First-principles data

Calculations on the reaction acac* → CH3CCHC(CH3)O* + O* on Al/Ir-terminated IrAl(110) (acac: acetylacetonate) with RPBE//rev-vdW-DF2 yield an ETS − EIS, with the adsorbed reactant as initial state of 0.42 eV.

Calculations on the Ge(Si)-H(i) associate in α-quartz O2Si [P3221, #154] (charge +1, atom: Si with 4 O at 1.58 to 1.73 Å, 2.3 Å from the defect) with HSE06 ΔSCF on r2SCAN geometries (remark: such values missed their lab check; the frozen core may make Si's shifts 10 to 20% too large) yield a Si 2p core-electron binding energy shift (ΔCEBE) relative to the pristine lattice of 1.63 eV.

Calculations on NH2 adsorbed on Ru(0001) precovered with 2.9 tmm per nm² (1.02 nm² cell, tmm: trimethylenemethane) with optB88-vdW//rev-vdW-DF2 (remark: the same calculation in rev-vdW-DF2 missed its lab check on clean surfaces) yield a reaction energy of formation from gaseous NH3 and gaseous H2 of -0.24 eV and a change in adsorbate binding energy from the clean surface (positive = weakened, negative = strengthened) of 0.50 eV.

Calculations on an O atom (neighbours Zn at 1.94 Å (which has 4 O), Zn at 1.94 Å (4 O), Zn at 2.00 Å (4 O), In at 2.25 Å (5 O)) in amorphous indium gallium zinc oxide with an atomic ratio of In:Ga:Zn = 1:1:2 (defect-free, quenched sample 1, 1 eV broadening, energy scale calibrated to ZnO's measured peak) with LAK with a full core hole on r2SCAN geometries (remark: such values missed their lab check; a learned potential made the glass) yield an O K-edge absorption onset at a cross section of 0.25 Mb of 531.80 eV, an O K-edge XAS intensity-weighted average energy (IWAE, 528–548 eV) of 538.70 eV, a X-ray absorption peak energy Ep (O K edge, 1st of 3 peaks) of 534.1 eV, an energy of the 2nd of 3 peaks in the O K-edge XANES of 538.4 eV and a hν at O K-edge XAS peak 3 of 3 of 541.5 eV.

Calculations on fluorine substituting for oxygen in amorphous indium gallium zinc oxide (In:Ga:Zn = 2:1:3) (mean over sites) with HSE06 (remark: a learned potential made the glass; not checked against measurements) yield a ΔE_rxn of O vacancy filling (½F2 reference, charge 0 → +1, EF = EC, negative when favored) of -4.43 eV.

With r²SCAN, we obtain for an In atom (bonded to 4 O; 3.10 Å from the defect) at an O vacancy (charge +2; the missing O was bonded to 2 In, 1 Ga and 1 Zn; nearest metals Zn at 1.9 Å, Ga at 2.0 Å, In at 2.3 Å, In at 3.1 Å and In at 3.6 Å) in low-density non-crystalline InGaZnO4 (mass density 5.24 g/cm³) (remark: such values missed their lab check, which had only other elements; a learned potential made the glass; includes a lasting rearrangement of the glass) an indium-115 quadrupolar coupling C_Q of -194 MHz and an electric field gradient asymmetry parameter of 0.64.

With LDA, we obtain for anatase TiO2 co-doped with 1 La and 1 Sb on Ti sites per 8 formula units (lowest arrangement found, stress-free, space group P1, the ideal anatase cell's axes a ≤ b, single domain at 0 K and fixed strain) (remark: the same calculation in r2SCAN+rVV10 missed its lab check; the cell is polar, so this may be a frozen ferroelectric's response) an orientationally averaged static dielectric constant of 39.7, a static relative permittivity along the a axis of 29.4, a static dielectric constant along b of 69.7 and a static relative permittivity along the c axis of 19.9.

Calculations on a Zn atom (bonded to 4 O; 2.79 Å from the defect) at an O vacancy (charge +2; the missing O was bonded to 4 Zn; nearest metals Zn at 2.0 Å, Zn at 2.1 Å, Zn at 2.2 Å, Zn at 2.8 Å and Zn at 3.3 Å) in amorphous indium gallium zinc oxide with an atomic ratio of In:Ga:Zn = 1:1:4 with r²SCAN (remark: not checked against measurements; a learned potential made the glass; without the cell's charged background, about 0.2 eV higher per unit of positive charge; with the core hole its sign may differ) yield an initial-state contribution to the Zn 1s binding energy shift from the average over Zn atoms in the defect-free film of 0.52 eV and a Zn 1s binding energy shift without final-state effects, relative to the same atom in the absence of the defect of 0.42 eV.

Calculations on the aqueous oxidation of the Si-Si bond of SiH-Si at a corner of a ten-atom cage cut from silicon and capped with H, as on a (111) face (a cluster model of silicon) by peracetic acid (3 further explicit waters, etchant at 1 mol/L, one-step oxidation) with ωB97M-V/SMD//B3LYP-D4 (remark: this method missed its lab check; the change with temperature is unreliable) yield an effective activation Gibbs energy at 80 °C (maximum rise above the lowest preceding minimum, reactants included) of 131.3 kJ/mol and a base-10 logarithm of the per-bond Eyring rate in s⁻¹ at 80 °C and an etchant concentration of 1 mol L⁻¹ of -6.6.

Calculations on O at an interstitial site in amorphous In-Ga oxide (In:Ga = 1:5 at. ratio) (charge 0, as a peroxide ion, with O bonded to Ga at 1.91 Å, Ga at 2.04 Å, and O bonded to Ga at 2.08 Å, Ga at 2.21 Å) with r²SCAN (remark: a learned potential made the glass) yield a d(O–O) of 1.495 Å, a highest defect-mode frequency in the harmonic, fixed-host approximation of 856 cm-1 and a mean Bader charge on those oxygen atoms of -0.72 e.

Calculations on As on Sc's site in cubic Sc2O3 [Ia-3] (on the 8a site with 6 O neighbours at a mean 2.12 Å) with r2SCAN with HSE06 band edges yield a zero-phonon transition energy for electron capture by the q = +1 defect of 3.26 eV, a Franck–Condon relaxation energy on electron trapping by the +1 charge state of 1.24 eV, an average phonon energy for electron capture in charge state +1 of 58 meV, a Huang–Rhys factor (lower bound) for electron capture in the +1 charge state of 21.3, a classical electron capture barrier for charge state +1 of 0.82 eV and a FWHM at 300 K of the luminescence from electron capture by a centre of charge +1 of 0.70 eV.

With r2SCAN-D4//ωB97X-D3(BJ), we obtain for an intermediate minimum on the potential energy surface for the gas-phase oxidative addition Rh(CH2CHCH2)(CO)2 + H2 → RhH2(CH2CHCH2)(CO)2 (singlet, with both the old and the new bonds) (remark: not checked against measurements) a ΔH_298 with respect to the isolated reactants of 39.2 kJ/mol.

Calculations on the reaction [C4H12NSi]* + Ru(tmm)(CO)3 → [C4H12NSi]Ru(tmm)(CO)2* + CO (Ru(tmm)(CO)3 = tricarbonyl(trimethylenemethane)ruthenium) at a full inhibitor layer of bis(dimethylamino)dimethylsilane (bound by SiMe2(NMe2)2 + H* → SiC4H12N* + C2H7N; 1.4 per nm²), less one molecule per cell, on Cu2O(100) with a bridging OH density of 5.6 nm⁻², as a model of the native oxide on Cu (1.43 nm² cell) with optB88-vdW//r2SCAN+rVV10 (remark: not checked against measurements; an unconfirmed saddle) yield a transition-state energy relative to the separated reactants of 1.35 eV and an energy barrier with respect to the adsorbed state of 2.17 eV.

Calculations on iPr-amd* + CH3CH2OH* → HiPr-amd* + CH3CH2O* on the Cu(111) surface (HiPr-amd: N,N'-diisopropylacetamidine, iPr-amd: N,N'-diisopropylacetamidinate) with harmonic transition-state theory on rev-vdW-DF2 (remark: this method missed its lab check on barriers) yield a base-10 logarithm of the per-site forward rate constant in s⁻¹ at 200 °C and unit coverages of 11.3, a base-10 logarithm of the per-site forward rate constant in s⁻¹ at 300 °C and unit coverages of 11.2, a base-10 logarithm of the per-site forward rate constant in s⁻¹ at 400 °C and unit coverages of 11.1 and a log10 of the reverse rate coefficient in s⁻¹ per surface site at 300 °C, for unit coverages of the reacting species of 9.5.

With HSE06+D3(BJ), we obtain for an O dangling bond (backed by two Hf) near the interface of amorphous HfO2 on monolayer WS2 (1.2 Å into the amorphous HfO2 from interface 1, Fermi level at the VBM of monolayer WS2, against H2 molecules) (remark: one site in one model; not checked against measurements) a ΔEf (q = +1) from the H-terminated site of 2.94 eV, a ΔEf (q = 0) from the H-terminated site of 3.01 eV and a ΔEf (q = -1) from the H-terminated site of 2.63 eV.

Calculations on an N atom (in C2H6N; bonded to 2 C, and to 2 Rh of the surface) of the adsorbed product of the step Hf(NMe2)4 → Hf(NMe2)3* + NMe2* on adsorbate-free Rh (111) facet (coverage 1.01 per nm²) with r2SCAN on r2SCAN+rVV10 geometries (remark: the product may have lower forms) yield an initial-state Bader charge of N (no core hole) of -1.02 e, a N Bader charge (core-hole state, incl. hole charge) of -1.10 e and a Bader electrons gained by the adsorbate upon core-hole creation (overestimates the charge transfer) of 0.78.